Simulation summary

crystal, case, functional, remark, result
amorphous Al2O3 with 7.2 OH per nm², "full inhibitor layer of butylphosphonic acid (bound by BuPO3H2 + OH* → PC4H10O3* + H2O), 1.11 nm² cell, 5.4 molecules per nm²", optB88-vdW//r²SCAN+rVV10, r2SCAN+rVV10 missed its lab check on layers' densities and losses; one patch of a glass that a learned potential made; the slab has a lower form, mean per-molecule reaction energy (ΔE) -1.30 eV; reaction energy for reinstating the most weakly bound molecule in the layer -1.25 eV
clean Ru(0001), "full inhibitor layer of chlorotrimethylsilane (bound by SiMe3Cl → SiC3H8Cl* + ½ H2), 1.57 nm² supercell, coverage of 1.9 molecules/nm²", rev-vdW-DF2//r²SCAN+rVV10, r2SCAN+rVV10 missed its lab check on layers' densities and losses; a denser layer of further products may form; a molecule has in effect broken; another form might fill its gaps, mean per-molecule reaction energy (ΔE) -0.96 eV